Calculated properties

According to ωB97X-D3(BJ), the gas-phase ligand exchange ZnCl2 + SiH2I2 → ZnClI + SiH2ClI has a Zn-I distance (new bond in the first product) of 2.39 Å, a Zn-I Mayer bond order (new bond in the first product) of 1.20, a Hirshfeld charge on the Zn in the first product of 0.49 e, a Si-Cl distance (new bond in the second product) of 2.04 Å, a Si-Cl Mayer bond order (new bond in the second product) of 1.18 and a Hirshfeld charge on the Si in the second product of 0.30 e.